crystal	symmetry	theory	remark	energy of mixing ΔE_mix (reference states: CsCdAs and CsZnAs, both in space group P4/nmm) [meV per atom]
CdZn₃Cs₄As₄	I-42m	DFT (LDA)	doubtful: it includes the strain energy of another functional's geometry	9.383